Computed values

monoclinic Ca2PbWO6 (No. 12) was studied in r2SCAN+rVV10, where its heat of formation equals -2.58 eV per atom.
Ti3Mo3Al2 (Pmm2) was studied in TM (remark: doubtful: it includes the strain energy of another functional's geometry), where its heat of formation equals -0.22 eV per atom.
Au2HgGeS2Se2 (C2) was studied in r2SCAN+rVV10, where its heat of formation equals -0.19 eV per atom.
tetragonal KCd2InSe4 (No. 121) was studied in r2SCAN, where its heat of formation equals -0.85 eV per atom.
Mg6S2Te3Se (P1) was studied in optB86b-vdW (remark: doubtful: it includes the strain energy of another functional's geometry), where its heat of formation equals -1.15 eV per atom.
cubic HfZr3N (No. 221) was studied in LDA, where its heat of formation equals -0.90 eV per atom.
monoclinic InAlTe2 (No. 9) was studied in PET-OMAD-S (machine-learned potential), where its heat of formation equals -0.29 eV per atom.
Within r2SCAN+rVV10, orthorhombic V4C3O (No. 65) is found to have a heat of formation of -1.00 eV per atom.
Within LDA, ZrNi2Zn3 (P6/mmm) is found to have a heat of formation of -0.37 eV per atom.
Within HSE06, tetragonal Ag3AuAl4 (No. 123) (remark: doubtful: it includes the strain energy of another functional's geometry) is found to have a heat of formation of -0.05 eV per atom.
Within LDA, monoclinic Ga8P3As4Sb (No. 6) (remark: doubtful: it includes the strain energy of another functional's geometry) is found to have a heat of formation of -0.29 eV per atom.
orthorhombic La2PdGe (No. 38) was studied in r2SCAN+SOC, where its heat of formation equals -0.91 eV per atom.
tetragonal Nb2GaSb3 (No. 115) was studied in r2SCAN, where its heat of formation equals -0.32 eV per atom.
trigonal Hf2PtS4Se2 (No. 156) was studied in r2SCAN+D3(BJ), where its heat of formation equals -1.36 eV per atom.
Within PBEsol, tetragonal Mg6CuAg (No. 139) is found to have a heat of formation of -0.06 eV per atom.
Within SevenNet-l3i5 (machine-learned potential), Yb2ScInO (P4/mmm) is found to have a heat of formation of -1.54 eV per atom.
Within PET-OMAD-S (machine-learned potential), orthorhombic Sr2PdPtSn6 (No. 38) is found to have a heat of formation of -0.63 eV per atom.
Within rev-vdW-DF2, monoclinic AgTaWMo (No. 6) (remark: doubtful: it includes the strain energy of another functional's geometry) is found to have a heat of formation of 0.32 eV per atom.
orthorhombic KAuS2 (No. 47) was studied in PET-OMat-S (machine-learned potential), where its heat of formation equals -0.58 eV per atom.
Ba5MgS6 (C2/m) was studied in WC (remark: doubtful: it includes the strain energy of another functional's geometry), where its heat of formation equals -1.93 eV per atom.
Within PET-MAD-S 1.6 (machine-learned potential), tetragonal Ca2Y4Pt5Au (No. 139) is found to have a heat of formation of -1.15 eV per atom.
cubic K2RbIrH6 (No. 225) was studied in RPA@r2SCAN, where its heat of formation equals -0.37 eV per atom.
Within HSE06, tetragonal Mg3Sc2Ru (No. 123) is found to have a heat of formation of -0.36 eV per atom.
hexagonal Ti6GaSi (No. 187) was studied in PET-OMat-S (machine-learned potential), where its heat of formation equals -0.40 eV per atom.
Within PBEsol, tetragonal TaNbAu2 (No. 123) is found to have a heat of formation of -0.12 eV per atom.
Na2ZnSnSTe3 (Cm) was studied in r2SCAN+SOC (remark: doubtful: it includes the strain energy of another functional's geometry), where its heat of formation equals -0.68 eV per atom.
hexagonal CaAuAl (No. 189) was studied in LDA, where its heat of formation equals -0.72 eV per atom.
orthorhombic CuC4N3 (No. 46) was studied in r2SCAN+rVV10 (remark: doubtful: it includes the strain energy of another functional's geometry), where its heat of formation equals 0.38 eV per atom.
Within OFR2, hexagonal ZrO (P-62m) is found to have a heat of formation of -2.81 eV per atom.
Within PBEsol, hexagonal Sc6RhP2 (No. 189) is found to have a heat of formation of -0.93 eV per atom.
tetragonal LiSrSb (No. 129) was studied in HSE06, where its heat of formation equals -1.08 eV per atom.
triclinic Al2Sn2Si2O11 (No. 2) was studied in SCAN+rVV10, where its heat of formation equals -2.55 eV per atom.